Simulation summary

[GAM] Ti2Ag in I4/mmm, -1% uniaxial strain along [100]: near-Fermi-level density of states (DOS, window half-width ≈ 0.2 eV) = 0.814 states/eV per atom, mean Fermi speed = 2.905 10⁵ m/s, ΔE vs. the undeformed cell = 1.266 meV atom⁻¹, σ (uniaxial, tension positive) = -1.149 GPa
[PET-OMat-S (machine-learned potential)] AsMg₄P₂Rb in #123: heat of formation = -0.64 eV per atom
[DFT (PBEsol)] SnCo3Ge2 in P6/mmm: near-Fermi-level density of states (DOS, window half-width ≈ 0.2 eV) = 0.386 states/eV per atom, G_VRH = 101.5 GPa, Young's modulus (Voigt–Reuss–Hill average) = 254.3 GPa, elastic constant C11 = 323.9 GPa, elastic constant C12 = 111.6 GPa, elastic constant C13 = 86.82 GPa
[hybrid DFT (HSE06)] Mg3TiPd4 in P4/mmm: heat of formation = -0.80 eV per atom
[rVV10] Mo₂NbReSe₈ in #25, under biaxial strain of +3% in the (010) plane: mean atomic volume = 22.5 Å^3/atom
[AM05] layered perovskite F₄MgRb₂, +2% [100] uniaxial strain: ΔE vs. the undeformed cell = 1.053 meV atom⁻¹, σ (uniaxial, tension positive) = 1.194 GPa
[DFT (PBEsol)] Ge₂Rh₂Sr in #139: near-Fermi-level density of states (DOS, window half-width ≈ 0.2 eV) = 0.316 states/eV per atom, directionally averaged bare plasma frequency = 4.054 eV, ħω_p,ab = 3.501 eV, ω_p ∥ c = 4.978 eV, orientation-averaged ρλ product = 19.89 10⁻¹⁶ Ω m², ρλ perpendicular to the c-axis = 23.34 10⁻¹⁶ Ω m²
[DFT (r2SCAN)] YSc2Pd3 in P4/mmm: mean atomic volume = 19.0 Å^3/atom
[hybrid DFT (HSE06)] CuMg₄Rh in #97, +2.25% shear deformation between [110] and [001]: near-Fermi-level density of states (DOS, window half-width ≈ 0.2 eV) = 0.175 states/eV per atom, ΔE vs. the undeformed cell = 1.032 meV atom⁻¹, tangential stress = 0.824 GPa
[r²SCAN+D4] CuO in #131, in the AgO lattice: near-Fermi-level density of states (DOS, window half-width ≈ 0.2 eV) = 0.622 states/eV per atom, mean Fermi speed = 2.716 10⁵ m/s
[MACE-MPA-0 (machine-learned potential)] GaAlP2 in P-4m2, +6.75% shear strain between [100] and [001]: ΔE vs. the undeformed cell = 16.64 meV atom⁻¹, tangential stress = 3.767 GPa
[r²SCAN+D3(BJ)] HfTa2Pt2S10 in C2/m, -1.5% biaxial strain in the (100) plane: unit-cell edge length a = 13.31 Å, lattice parameter b = 3.427 Å, c-axis lattice parameter = 13.06 Å, crystal density = 6.992 g/cm³, average nearest-neighbor distance ⟨d_NN⟩ = 2.406 Å, shortest bond length from Pt to its first coordination sphere = 2.364 Å
[OFR2] Lu₂P₄ScZr in #10 (remark: doubtful: it includes the strain energy of another functional's geometry): heat of formation = -1.63 eV per atom
[MACE-MPA-0 (machine-learned potential)] AlNi₆Zr in #123, +3% equibiaxial strain in (110), other strain components zero (remark: without LO-TO splitting): highest optical phonon frequency at Γ = 252 cm^-1
[rVV10] AsBi₂SbSe₂Te₄ in #6: G_VRH = 19.60 GPa, Young's modulus (Voigt–Reuss–Hill average) = 49.33 GPa, maximum phonon frequency at Γ (simulation cell) = 168.0 cm^-1, energy of mixing ΔE_mix (reference states: BiSbSeTe₂ and BiAsSeTe₂, both in space group P2/m) = -0.430 meV atom⁻¹, ν_VRH = 0.259
[hybrid DFT (HSE06)] Ti8Mo2CoNi in I4/mmm: near-Fermi-level density of states (DOS, window half-width ≈ 0.4 eV) = 1.075 states/eV per atom